When an O atom (bonded to 2 Ga and 1 Zn; to 2 Ga and 2 Zn without the defect; 3.75 Å from the defect) at an O vacancy holding one H (charge -1; as H on metal; the missing O was bonded to 2 Ga and 1 Zn; nearest metals Ga at 1.7 Å, Zn at 2.0 Å, Ga at 2.5 Å, Zn at 3.0 Å and Ga at 3.1 Å) in amorphous ternary oxide containing gallium and zinc in a mole ratio of 2 to 1 is calculated with LAK on r2SCAN geometries (remark: such values missed their lab check; a learned potential made the glass; metals trap two of the electrons), the nuclear quadrupole coupling constant C_Q of ¹⁷O is 3.42 MHz.

When an O atom (bonded to 2 In and 2 Zn; 3.90 Å from the defect) at interstitial H (charge +1; as a hydroxyl; nearest metals Ga at 2.4 Å, Zn at 2.7 Å, In at 2.7 Å, Ga at 2.8 Å and In at 3.2 Å) in amorphous multicomponent oxide with In, Ga and Zn cations in a mole ratio of 3:2:1 is calculated with r2SCAN meta-GGA (remark: such values missed their lab check; a learned potential made the glass), the nuclear quadrupole coupling constant C_Q of ¹⁷O is -1.55 MHz and the quadrupole asymmetry parameter η is 0.64.

When an O atom (bonded to 2 In and 2 Zn; 3.03 Å from the defect) at interstitial H (charge -1; as H on metal; nearest metals Zn at 1.6 Å, Zn at 2.2 Å, Zn at 2.7 Å, In at 2.8 Å and Zn at 3.0 Å) in amorphous ternary oxide containing indium and zinc in a mole ratio of 2 to 1 is calculated with r2SCAN meta-GGA (remark: such values missed their lab check; a learned potential made the glass; usually not the lowest form at this charge; includes a lasting rearrangement of the glass), the nuclear quadrupole coupling constant C_Q of ¹⁷O is 3.48 MHz and the quadrupole asymmetry parameter η is 0.26.

We ran r2SCAN meta-GGA on an O atom (bonded to 3 Ga; 3.32 Å from the defect) at interstitial H (charge +1; as a hydroxyl; nearest metals Ga at 2.3 Å, Ga at 2.5 Å, Ga at 2.6 Å, Ga at 2.7 Å and Ga at 2.9 Å) in amorphous In-Ga oxide (In:Ga = 1:5) (remark: such values missed their lab check; a learned potential made the glass) and found that its nuclear quadrupole coupling constant C_Q of ¹⁷O is 4.93 MHz and its quadrupole asymmetry parameter η is 0.62.